DFT results

Task: estimate the rev-vdW-DF2 result for the ruthenium complex Ru(cyclo-C(CHCH3)CHCHCHCHCH)(CH2CHCHCH2) adsorbed on the (10-11) face of Ru (remark: a bond is so stretched that an adsorbate may be little more than its pieces).
Answer: shortest ruthenium-ruthenium bond from adsorbate to surface 2.40 Å, shortest C–Ru bond length between adsorbate and surface 2.15 Å, longest Ru–C bond in the adsorbed species 2.34 Å and d_max(C-C) within the adsorbate 1.52 Å